Computed values

Formula & Symmetry & Case & Theory & Remark & Result \\
\hline
ordered Hf0.5Zr0.5O2 & #2 & zirconium-site carbon, alloy with an ordered atomic arrangement & HSE06 & this charge state isn't settled & nearest-neighbour distance d_NN of C (neighbour: O), charge -1 1.36 Å; magnitude of the C displacement from its lattice site for defect charge -1 1.03 Å; nearest-neighbour distance d_NN of C (neighbour: O), charge -2 1.33 Å; magnitude of the C displacement from its lattice site for defect charge -2 0.93 Å \\
alpha-quartz SiO2 & P3221 & C on O's site & DD-RSH-CAM & this charge state isn't settled & nearest-neighbour distance d_NN of C (neighbour: O), charge +4 1.09 Å; magnitude of the C displacement from its lattice site for defect charge +4 0.83 Å; nearest-neighbour distance d_NN of C (neighbour: O), charge +2 1.25 Å; magnitude of the C displacement from its lattice site for defect charge +2 0.60 Å; nearest-neighbour distance d_NN of C (neighbour: Si), charge 0 1.79 Å; magnitude of the C displacement from its lattice site for defect charge 0 0.11 Å \\
rutile germanium oxide & - & carbon interstitial defect & DD-RSH-CAM & - & nearest-neighbour distance d_NN of C (neighbour: O), charge +4 1.27 Å; nearest-neighbour distance d_NN of C (neighbour: O), charge +2 1.41 Å; nearest-neighbour distance d_NN of C (neighbour: O), charge 0 1.20 Å \\